First-principles data

We ran r2SCANh on Li<sub>11</sub>ScZr<sub>4</sub>Nb<sub>4</sub>Te<sub>8</sub>O<sub>48</sub> (No. 1) and found that its computed E<sub>g</sub> is 2.50 eV. When CuAlTe<sub>2</sub> (copper aluminum telluride) (No. 14) is calculated with HSE06, the computed E<sub>g</sub> is 0.94 eV. Experiment gives CuAlTe2 (I-42d) a band gap of 2.06 eV (approximate). When ordered SbTe<sub>0.5</sub>Se<sub>1.5</sub> (No. 1) is calculated with r2SCAN+rVV10, the computed E<sub>g</sub> is 0.70 eV. When ordered In<sub>0.5</sub>GaAl<sub>0.5</sub>O<sub>3</sub> (No. 11) is calculated with HSE06, the computed E<sub>g</sub> is 4.23 eV. When Mg<sub>2</sub>BeGa<sub>4</sub>Al<sub>2</sub>Te<sub>12</sub> (No. 5) is calculated with HSE06, the computed E<sub>g</sub> is 2.20 eV. We ran OFR2 on the Mn-Au-Hg compound MnAuHg (No. 107) and found that its computed E<sub>g</sub> is 0.00 eV. We ran HSE06 on W2MoSe3S3 (Cmc21) and found that its computed E<sub>g</sub> is 1.45 eV. When yttrium silicide (YSi<sub>3</sub>) (No. 166) is calculated with r2SCAN+rVV10, the computed E<sub>g</sub> is 0.00 eV. When ordered Mg<sub>0.125</sub>Zn<sub>0.875</sub>Se (No. 216) is calculated with HSE06, the computed E<sub>g</sub> is 2.55 eV. When ReSiP (No. 156) is calculated with r2SCANh, the computed E<sub>g</sub> is 0.41 eV. When zinc gallium sulfide (Zn<sub>2</sub>Ga<sub>2</sub>S<sub>5</sub>) (No. 1) is calculated with r2SCAN, the computed E<sub>g</sub> is 2.12 eV. When Si<sub>37</sub>C<sub>35</sub> (No. 156) is calculated with r2SCANh, the computed E<sub>g</sub> is 2.57 eV. When PdGa5Al3O14 (P1) is calculated with r2SCAN, the computed E<sub>g</sub> is 1.82 eV. We ran r2SCAN+rVV10 on silver vanadium selenide (Ag<sub>3</sub>VSe<sub>4</sub>) (No. 215) and found that its computed E<sub>g</sub> is 0.78 eV. We ran HSE06 on PaO(BO<sub>3</sub>) (No. 51) and found that its computed E<sub>g</sub> is 4.84 eV. We ran HSE06 on Na2HgTe (Fm-3m) and found that its computed E<sub>g</sub> is 1.11 eV. We ran HSEsol on Cs<sub>2</sub>AgBiBr<sub>6</sub> (CABB) (No. 225) and found that its computed E<sub>g</sub> is 1.98 eV. In the lab, it shows a band gap of 2.19 eV (elpasolite (double perovskite), powder, indirect). When SnSi9 (P21) is calculated with HSE06, the computed E<sub>g</sub> is 0.97 eV. We ran r2SCAN on calcium-ferrite-type CaGa<sub>2</sub>O<sub>4</sub> (No. 62) and found that its computed E<sub>g</sub> is 4.00 eV. When PbZrO<sub>3</sub> (lead zirconium oxide) (No. 148) is calculated with r2SCAN, the computed E<sub>g</sub> is 3.33 eV. We ran HSE06 on Al2Ge5O13 (C2/c) and found that its computed E<sub>g</sub> is 4.90 eV. When Cd<sub>2</sub>SF<sub>2</sub> (No. 137) is calculated with HSE06, the computed E<sub>g</sub> is 2.24 eV. When W<sub>7</sub>Sb<sub>4</sub>S<sub>14</sub> (No. 147) is calculated with DD-r2SCANH with spin-orbit coupling, the computed E<sub>g</sub> is 0.99 eV. We ran HSE06 on calcium beryllium oxide (Ca<sub>12</sub>Be<sub>17</sub>O<sub>29</sub>) (No. 216) and found that its computed E<sub>g</sub> is 5.06 eV.